{"formula": "AgBSi", "sg": "P63/mmc", "xc": "RPBE", "average DOS within approximately ±0.2 eV of the Fermi level [states/eV per atom]": 0.145}
{"formula": "orthorhombic ordered Ca0.5Sr0.5HfO3", "sg": "Pmm2", "case": "on the lattice of CaSrTi2O6", "xc": "DFT (r2SCAN)", "remark": "doubtful", "direction-averaged hole mass mh (harmonic mean) [m_0]": 2.549}